## Bi2SeS2 in R-3m, rhombohedral
r²SCAN+D4 results
exfoliation energy: 15.0 meV/Å²
exfoliation energy without the dispersion term: 3.65 meV/Å²

## YMgPd in P-62m, hexagonal, (10-10) facet
DFT-r2SCAN results
surface energy: 1.14 J/m²

## Si2Se in Pmmn, neutral Se vacancy
r²SCAN with the RPA's correction results
energy of a vacancy of Se with the RPA's correction: 2.47 eV

## Ta3Tc in P4/mmm
DFT-r2SCAN results
formation energy: -0.32 eV per atom

## AgIn3Sb2Te2 in P-4m2
DFT-HSE06 results
net magnetic moment: 0.00 μB per atom

## ordered Ca5Ge2.25Si0.75O11 in P1, triclinic, (11-1) facet
DFT-r2SCAN results
surface energy: 0.91 J/m²

## ordered Cd0.8Zn0.2S in Cmc21, orthorhombic, carriers: holes
HSE06 with spin-orbit coupling where it matters, averaged at 300 K results
mean hole mass in HSE06: 1.24 mₑ

## ordered Ta0.75Nb0.25VO5 in Pm, monoclinic
DFT-r2SCAN results
formation energy: -2.81 eV per atom

## LaRuSi2 in P21/m, monoclinic
DFT-r2SCAN results
bulk modulus: 125 GPa

## BaGa4 in I4/mmm, tetragonal, (100) facet
r²SCAN+rVV10 results
work function: 3.58 eV

## antiperovskite Sr3BiN, V_N (q = 0) defect, N-rich
DFT-r2SCAN results
formation energy: 2.51 eV

## In3PS3 in Pmn21, (001) surface
r²SCAN+rVV10 results
surface energy: 0.65 J/m²

## Ba5Nb4O15 in P-3m1
DFT-r2SCAN results
bulk modulus: 122 GPa

## SmTiNi in P4/nmm, tetragonal, (001) facet
DFT-r2SCAN results
remark: on (001), N next to Sm, H to Ni and Sm
barrier to splitting adsorbed NH3 in r2SCAN: 0.47 eV
transition-state energy for splitting NH3 in r2SCAN: -0.244 eV

## thorium tellurite in P21/c, monoclinic
DFT-r2SCAN results
net magnetic moment: 0.00 μB per atom

## Ca3MoO6 in R-3, rhombohedral, (21-34) facet
r²SCAN+rVV10 results
surface energy: 1.11 J/m²

## Dy2Cu12Ga5 in R-3m, (21-31) surface
DFT-r2SCAN results
surface energy: 1.41 J/m²

## Y5Ni2Te2 in Cmcm, orthorhombic, (041) facet, no spin
DFT-r2SCAN results
work function: 2.81 eV

## Zn2TeSe in R3m
DFT-r2SCAN results
volume: 25.6 Å³ per atom

## CuGaTeS in Cc
r²SCAN+rVV10 results
volume: 22.3 Å³ per atom

## Zr4SiC2 in P63/mmc, hexagonal, (0001) facet
RPBE results
adsorption energy of whole NH3 in RPBE: -0.63 eV

## YZrNi8B2 in P6/mmm, hexagonal, (10-10) facet, no spin
DFT-r2SCAN results
surface energy: 2.26 J/m²

## Ho4Te3S4 in C2/m, monoclinic
r²SCAN+rVV10 results
remark: 4f moments left out
net magnetic moment: 0.00 μB per atom

## TbAl4 in Imma, orthorhombic, (100) facet
DFT-r2SCAN results
work function: 4.00 eV

## Ba5Nb2O9(O2) in C2/c, monoclinic
r²SCAN+rVV10 results
density: 6.07 g/cm³
energy above competing phases: -8 meV/atom
cohesive energy: 6.15 eV/atom

## ScZrOs2 in Fm-3m, (311) surface
the study of adsorption in HSE06 (starting from r²SCAN's structures) results
adsorption energy of CO by HSE06: -3.098 eV

## ordered CdSn0.5Ge0.5As2 in I-4, tetragonal
r²SCAN+rVV10 results
net magnetic moment: 0.00 μB per atom

## Mo2OsB2 in Pnnm
DFT-r2SCAN results
bulk modulus: 339 GPa

## TaRu in P4/mmm, (112) surface
DFT-r2SCAN results
work function: 4.18 eV

## Ca2RhIrO6 in P21/c, monoclinic
DFT-r2SCAN results
largest atomic moment: 0.67 μB
magnetisation: 0.20 T
size of the spin polarisation at Fermi level: 99 %
lead of parallel spins over the best other order: 17 meV per magnetic atom

## ZnBe3Se4 in I-42m, tetragonal
DFT-HSE06 results
calculated band gap: 3.54 eV

## ordered Ga0.875Al0.125As in F-43m, cubic, Ni_Ga defect
r²SCAN, against HSE06's band edges results
defect's acceptor level, above the valence-band top: 0.45 eV
defect's deepest level, from the nearer band edge: 0.45 eV